Calculations on a vacuum-separated Hf0.5Zr0.5O2 (010) slab containing 6 cation planes and constructed from the non-centrosymmetric orthorhombic structure (space group Pca2_1) (polar axis c, Hf and Zr in alternate planes, 2×1 cell, bare, doped with 2 La for Hf and 1 O vacancy per 53 Å² cell, dopants in the second cation layer) with r2SCAN+rVV10 (remark: this method missed its lab check; includes a move of the O vacancy to the surface; the doped film is only metastable with the dopants in the middle) yield a segregation energy relative to the film center (negative if favorable) of -0.040 eV per La.
Calculations on a free-standing (111) film of 6 cation layers cut from polar orthorhombic (Pca21) ZrO2 (polar axis c, 1×2 cell, with 2 × (OH⁻ added on the positive face and H⁺ added on the negative face), doped with 2 La for Zr and 1 O vacancy per 92 Å² cell, dopants in the outermost cation layer at the polarization's positive face) with LDA on r2SCAN+rVV10 geometries (remark: the same calculation in r2SCAN+rVV10 missed its lab check) yield a segregation energy relative to the film center (negative if favorable) of -2.009 eV per La.
With LDA on r2SCAN+rVV10 geometries, we obtain for an isolated TiO2(101) slab of 6 cation layers cleaved from bulk anatase (I41/amd) (1 La (on Ti) + 1 H (interstitial) per 39 Å² 2×1 cell, clean faces, dopants in the first cation layer) (remark: the same calculation in r2SCAN+rVV10 missed its lab check) a segregation energy relative to the film center (negative if favorable) of -1.525 eV per La.